Simulation summary

r²SCAN+rVV10 predicts that tricarbonyl(trimethylenemethane)ruthenium adsorbed on a full inhibitor layer of iodoethane (bound by EtI → C2H5* + I*; 1.7 per nm²) on TiN(100) (clean surface) (1.78 nm² cell) (remark: its electronic state is in doubt) has a d$_{min}$(O_molecule–Ti_surface) of 2.38 Å, a Δz of the precursor's Ru from the undisturbed layer's top heavy atom, positive above it of 1.0 Å and a net charge of the adsorbed molecule by Bader charge analysis of -0.07 e.